DFT results

When amorphous Ge₀.₃₁Te₀.₀₆Se₀.₆₃ is calculated with r²SCAN+rVV10 (remark: a learned potential made the glass; its conductivities tend to be high), the k_min(300 K) in the Cahill-Pohl model is 0.25 W m-1 K-1, the Cahill-Pohl lower limit to the thermal conductivity at high T is 0.25 W m-1 K-1, the longitudinal sound velocity is 2.15 km/s and the transverse sound speed cT is 1.18 km/s.